DFT results

r2SCAN+rVV10 run on α-In2Se3-prototype monolayer GaInSe2Te (top to bottom Se-In-Te-Ga-Se), reversed state with the fourfold cation uppermost, in-plane lattice held at the polar value, polar state having the fourfold cation beneath (remark: not checked against measurements; the gap closes away from the polar form, so it's sensitive to the k-mesh) finished: energy relative to the polar form = 289.40 meV per 5-atom cell
r2SCAN+rVV10 run on AlGaSe3 quintuple layer of α-In2Se3 type (Se-Ga-Se-Al-Se from the top), the polar form is the one with its fourfold metal below, in a form with sixfold metals and the middle anion off-centre, on its own relaxed lattice (remark: not checked against measurements) finished: energy relative to the polar form = -5.69 meV per 5-atom cell